Simulation summary

TiSi2O6 in C222 (at 5 GPa) was studied in r²SCAN0, where its computed band gap equals 7.35 eV.
Au₇Si in Fm-3m was studied in TM, where its computed band gap equals 0.00 eV.
Zn₂HgN₆F₆ in C2/m was studied in DFT-HSE06, where its computed band gap equals 5.30 eV.
Within DFT-HSE06, Sn₂HgSeTe₂ in I4/mmm is found to have a computed band gap of 0.00 eV.
LaPdSb₂ in P4/nmm (lattice parameters set to UPdSb₂ values) was studied in HSE12, where its computed band gap equals 0.00 eV.
Within GW (G₀W₀@LDA), RbKBrI in P4/mmm (remark: doubtful: the result may have an error that comes from the set-up or the analysis) is found to have a computed band gap of 6.25 eV.
Within PBE0, BaMoPO₆ in P312 is found to have a computed band gap of 3.12 eV.
Sb₈Se₅STe₆ in Cm (+1.5% uniaxial deformation along [100]) was studied in rev-vdW-DF2, where its computed band gap equals 0.27 eV.